[PBEsol ΔSCF on r2SCAN+rVV10 geometries] hydroxylated wz-ZnO(0001) (5.6 μ-OH nm⁻²), surface Zn atom (bonded to 4 O, and to Cl of the adsorbate; 1.2 Å below the adsorbate-free surface's top heavy atom) beside reacted TaCl5 (split into Cl4Ta (on O and Zn) and Cl (on Zn)), θ = 0.92 nm⁻² (remark: its lab check passed, but had no case like this; the slab has an unscreened polarization field; the slab's own field lowers the top's lines by roughly 0.2 eV against the substrate's; its calibration, in a metal, may not carry over; other products may be lower): core-level Zn 2p3/2 binding energy (from the vacuum level of the adsorbate-free surface, calibrated to one measured line) = 1024.30 eV
[r2SCAN+rVV10] bare Pt(111), C atom (in C9H15Pt; bonded to H, 2 C and Pt; one of 2 alike) of the adsorbed product of the step Pt(MeCp)Me3 → C9H15Pt* + H* (Pt(MeCp)Me3 dissociates at a C-H bond of the ring's methyl), coverage 0.94 per nm² (remark: the program warned about the relaxation's electronic state; the product may have lower forms): bond length C-H = 1.08 Å, shortest bond length C-C = 1.41 Å, longest bond length C-C = 1.46 Å, bond length C-Pt = 2.31 Å, height above the adsorbate-free surface's top heavy atom = 2.7 Å
[HSE06 ΔSCF on r2SCAN geometries] a-In–Ga–Zn–O with cation ratio In:Ga:Zn = 2:1:3, O atom (neighbours Ga at 1.84 Å (which has 4 O), Zn at 2.01 Å (3 O), Zn at 2.07 Å (4 O), In at 2.23 Å (6 O); 2.29 Å from the defect) at an O vacancy (charge +2; the missing O was bonded to 1 Ga and 2 Zn; nearest metals Zn at 2.0 Å, Ga at 2.4 Å, Zn at 2.7 Å, Zn at 2.8 Å and Ga at 3.3 Å) (remark: not checked against measurements; a learned potential made the glass; includes a lasting rearrangement of the glass; without the cell's charged background, about 0.2 eV higher per unit of positive charge): core-level O 1s binding-energy shift (relative to its element's mean in the defect-free film) = 0.49 eV
[DFT-PBEsol] diamond (carbon), selenium-vacancy complex, in the lowest-lying minimum on its diffusion path (remark: depends on the cell's size; a rival form or path lies close; the same calculation in r2SCAN missed its lab check): lowest principal value of the elastic dipole (positive if it expands the crystal) (charge 0) = -18.0 eV, middle principal value of the elastic dipole (positive if it expands the crystal) (charge 0) = 30.3 eV, highest principal value of the elastic dipole (positive if it expands the crystal) (charge 0) = 30.3 eV
[DFT (LDA)] parallel bilayer of GaSe-type AlS on PtS2 sliding from AbC AbbA to AbC BccB stacking, atomic planes listed from the bottom, A/B/C for anions, layers strained to share one in-plane unit cell (remark: not checked against measurements; the LDA lacks long-range dispersion): interlayer binding energy (in AbC AbbA stacking) = 9.95 meV/Å²
[r2SCAN with semicore states] amorphous In-Ga oxide (In:Ga = 1:5), In atom (bonded to 6 O at 2.12 to 2.40 Å), defect-free, quenched sample 7 (remark: such values missed their lab check, which had only other elements; a learned potential made the glass): quadrupole coupling C_Q of ¹¹⁵In = 143 MHz
[PBE0-D3(BJ)/SMD//B3LYP-D4 with no outer waters and a literature proton hydration energy] H⁺ release in aqueous medium ([Ge(H3SiO4)2(OH)2] + H2O ⇄ [Ge(H3SiO4)2(OH)3]⁻ + H⁺), ligand, in any protonation state: silicate (remark: the same calculation in ωB97M-V/SMD missed its lab check; the method's mean absolute error on like measurements is 4.1 log units): pKa at 25 °C = 8.8
[r2SCAN+rVV10] bare β-Ga2O3(010), band of the skeletal bend at Si bonded to three C and O (mixed with the antisymmetric Ga-O stretch of O bonded to two Ga and Si; skeletal bend at N bonded to two C and two Ga; one mode per cell) at the reacting site after the step SiMe3(NMe2) → SiMe3* + NMe2*, 1.4 nm² cell (remark: such values missed their lab check in r2SCAN+rVV10; the product may have lower forms): harmonic wavenumber = 491 cm-1, harmonic wavenumber with D in place of H = 434 cm-1